| Compound | Space group | System | Method | Average volume per atom [A^3/atom] |
|---|---|---|---|---|
| Re2MoO9 | P4/mmm, no. 123 | -1.2% biaxial strain parallel to (001) | PET-MAD-S 1.6 (machine-learned potential) | 13.0 |
| Bi5SbTe6 | P3m1 | -0.75% biaxial strain in the (0001) plane | PBE+D3(BJ) | 33.0 |
| PbCdS2 | P3m1 | - | PBEsol | 29.1 |
| Li2BiNbO6 | R3, no. 146 | -0.5% biaxial strain parallel to (0001) | MACE-MPA-0 (machine-learned potential) | 11.6 |
| Sn2TeS | P4/mmm | - | MACE-MPA-0 (machine-learned potential) | 29.1 |
| In3GaO6 | R32 | - | PBE | 12.4 |
| MnZnAl4Te8 | C2, no. 5 | - | PBEsol | 30.0 |
| Li3V3NiO8 | C2 | - | PBE+U | 9.9 |